{"formula": "Sb2OTe2", "sg": "C2/m", "xc": "r2SCAN+rVV10", "bulk modulus B_0 [GPa]": 27}
{"formula": "intermetallic PrCuAl3", "sg": "I4mm", "xc": "r2SCAN meta-GGA", "bulk modulus B_0 [GPa]": 89}